1. La8Ge5As (I-4), neutral Ge vacancy (site 2 of 2), 28-atom cell, from the pure elements: r2SCAN+SOC (remark: doubtful: it includes the strain energy of another functional's geometry) E_f 3.09 eV
2. Ga5Al2As5Sb2 (P1), neutral As interstitial, 28-atom cell, from the pure elements: r2SCAN+D3(BJ) (remark: doubtful: it includes the strain energy of another functional's geometry) E_f 2.91 eV
3. intermetallic BaZnGa (Pnma), neutral Ga-on-Zn antisite defect, 24-atom cell, from the pure elements: PBEsol E_f -0.56 eV
4. LaRu2GeP (I4mm), neutral Ru vacancy, 25-atom cell, from the pure elements: r2SCAN-L (remark: doubtful: it includes the strain energy of another functional's geometry) E_f 1.47 eV
5. Cd6SSe4Te (Cm), neutral Cd vacancy (site 5 of 6), 36-atom cell, from the pure elements: PBEsol E_f 3.05 eV
6. hafnium zirconium oxide Hf3ZrO (P1), neutral O self-interstitial, 30-atom cell, from the pure elements: HSE06 (remark: doubtful: it includes the strain energy of another functional's geometry) E_f -5.33 eV
7. intermetallic MnIr3Al2 (P4/mmm), neutral Al vacancy, 24-atom cell, from the pure elements: LAK (remark: doubtful: it includes the strain energy of another functional's geometry) E_f 3.59 eV
8. intermetallic Ti4NbAl5 (Cm), neutral Al vacancy (next to 5 Al and 7 Ti), 30-atom cell, from the pure elements: r2SCAN+D3(BJ)-ATM E_f 2.86 eV
9. Ta2Nb6AsP7 (Amm2), neutral P self-interstitial, 32-atom cell, from the pure elements: PET-MAD-S 1.6 (machine-learned potential) E_f 2.95 eV
10. Ba4CaF10 (I4/m), neutral F vacancy (7-fold site), 30-atom cell, from the pure elements: HSE06 E_f 6.58 eV
11. intermetallic Ba2Sr2Cu (P4/mmm), neutral Cu vacancy, 30-atom cell, from the pure elements: PBEsol E_f -0.16 eV
12. Ti2Pt2S3Se5 (Pm), neutral S vacancy (site 1 of 3), 24-atom cell, from the pure elements: r2SCAN+D3(BJ)-ATM+SOC (remark: doubtful: it includes the strain energy of another functional's geometry) E_f 3.26 eV